First-principles data

Ca3ScAlSb4 (#76) | r2SCAN | net spin moment: 0.00 μB/atom
SiBi (#194) | r2SCAN | net spin moment: 0.00 μB/atom
SrCuAsF7 (#2) | r²SCAN+rVV10 (remark: the magnetic order is undecided) | net spin moment: 0.10 μB/atom
GaTiO3 (P21/m) | r²SCAN+U | net spin moment: 0.00 μB/atom
Co3NiPt5 (#63) | r2SCAN | net spin moment: 1.02 μB/atom
HoNiPb (F-43m) | r2SCAN (remark: 4f moments left out) | net spin moment: 0.00 μB/atom
W3MnC4 (#187) | PBEsol | net spin moment: 0.00 μB/atom
Ge2SiO6 (#72) | HSE06 | net spin moment: 0.00 μB/atom
ZnMoS4 (I-4) | r2SCAN | net spin moment: 0.00 μB/atom
La2Co2S5 (#62) | r²SCAN+rVV10 | net spin moment: 0.00 μB/atom
NaPb (#166) | r²SCAN+rVV10 | net spin moment: 0.00 μB/atom
Sc3Sn (P63/mmc) | r2SCAN | net spin moment: 0.59 μB/atom
Co3Se4 (P2/m) | r2SCAN | net spin moment: 0.00 μB/atom
HfTaMoSe6 (#2) | r²SCAN+rVV10 | net spin moment: 0.00 μB/atom
TiMo4Ga2 (R-3m) | r2SCAN | net spin moment: 0.00 μB/atom
ZrF4 (#67) | r²SCAN+rVV10 | net spin moment: 0.00 μB/atom
Ta4Si (#63) | r2SCAN | net spin moment: 0.00 μB/atom
ZnGaAlO4 (#91) | r2SCAN | net spin moment: 0.00 μB/atom
Rb2BaTe2O8 (#2) | r2SCAN | net spin moment: 0.00 μB/atom
LiBe4N3 (#4) | r2SCAN | net spin moment: 0.00 μB/atom
BaBiSbSe2 (#8) | r2SCAN | net spin moment: 0.00 μB/atom
PtBe (#198) | r2SCAN | net spin moment: 0.00 μB/atom
CaYTiNbO6 (#9) | r2SCAN | net spin moment: 0.20 μB/atom
InTi3N5 (Pm) | r2SCAN | net spin moment: 0.00 μB/atom
Fe9Si (I41/a) | r2SCAN | net spin moment: 2.28 μB/atom
AlHTe (P63/mmc) | r²SCAN+rVV10 | net spin moment: 0.00 μB/atom
Ga3Al10O17 (#2) | r2SCAN | net spin moment: 0.00 μB/atom
TlBiO4 (#14) | r2SCAN | net spin moment: 0.00 μB/atom
Sn7NbS12 (#6) | r2SCAN (remark: the magnetic order is undecided) | net spin moment: 0.05 μB/atom
Nb8Fe7CoSb8 (#216) | r2SCAN | net spin moment: 0.00 μB/atom
MnFe2 (Cmcm) | r2SCAN (remark: the magnetic order is undecided) | net spin moment: 3.12 μB/atom
Mg13Sn3B7 (#147) | r2SCAN | net spin moment: 0.00 μB/atom